According to PET-OMat-S (machine-learned potential), Cs<sub>4</sub>BeAs<sub>2</sub> (R-3m) has a G<sub>VRH</sub> of 5.82 GPa, a VRH Young's modulus of 14.93 GPa, a second-order elastic constant C<sub>11</sub> of 19.58 GPa, a second-order elastic constant C<sub>12</sub> of 8.56 GPa, a second-order elastic constant C<sub>13</sub> of 4.82 GPa and a second-order elastic constant C<sub>33</sub> of 28.13 GPa.
According to SevenNet-0 (machine-learned potential), LuCuOS (Cmme) has a G<sub>VRH</sub> of 28.00 GPa, a VRH Young's modulus of 76.60 GPa, a VRH Poisson's ratio of 0.368, a longitudinal wave speed c<sub>L</sub> in a polycrystal of 4.192 km/s, a polycrystalline shear wave velocity of 1.917 km/s and a Θ<sub>D</sub> (elastic) of 257.3 K.
According to PET-MAD-S 1.6 (machine-learned potential), ordered Rb<sub>0.5</sub>K<sub>0.5</sub>BiF<sub>4</sub> (C2/m) has a G<sub>VRH</sub> of 23.18 GPa, a VRH Young's modulus of 60.14 GPa, a VRH Poisson's ratio of 0.297, a longitudinal wave speed c<sub>L</sub> in a polycrystal of 3.849 km/s, a polycrystalline shear wave velocity of 2.067 km/s and a Θ<sub>D</sub> (elastic) of 263.6 K.
At the SevenNet-0 (machine-learned potential) level, Hf<sub>3</sub>C<sub>2</sub>P (P-3m1) shows a G<sub>VRH</sub> of 109.5 GPa, a VRH Young's modulus of 272.6 GPa, a second-order elastic constant C<sub>11</sub> of 316.2 GPa, a second-order elastic constant C<sub>12</sub> of 87.74 GPa, a second-order elastic constant C<sub>13</sub> of 127.1 GPa and a second-order elastic constant C<sub>33</sub> of 291.1 GPa.